First-principles data

r2SCAN+rVV10 run on CsEuAsS₃ (P2₁/c) finished: energy of formation = -1.38 eV per atom
r2SCAN run on HfTiNbC₃ (Imm2) finished: net moment = 0.00 μB per atom
r2SCAN run on Mo₂Pd₃ (C2/m), (111̄) surface finished: surface energy = 1.97 J/m²
r2SCAN run on ReRh₂Pt (P4/mmm) finished: volume = 14.3 Å³ per atom
r2SCAN+rVV10 run on InAsSe (Pbam) finished: binding energy of a hydrogen-like donor = 18.5 meV, orbital radius of a hydrogen-like donor = 33.6 Å, static permittivity that screens a point charge = 11.6
r2SCAN+rVV10 run on Pb₂PtO₄ (Pbam), (010) surface finished: surface energy = 0.68 J/m²
r2SCAN run on L10 FeNi (P4/mmm) finished: largest atomic moment = 2.95 μB, magnetisation = 1.84 T, size of the spin polarisation at Fermi level = 55 %, lead of parallel spins over the best other order = 136 meV per magnetic atom [experimental value: Fe0.5Ni0.5 (alloy, Fm-3m): ordered moment = 2.6 μB (for Fe, neutron diffraction and magnetometry); FeNi (Fm-3m): saturation magnetisation = 1.6 T (300 K, saturation flux density, quasi-static)]
r2SCAN run on CdGeO₃ ilmenite (R3̄), neutral vacant cadmium site finished: change of the net moment by a vacancy = 0.00 μB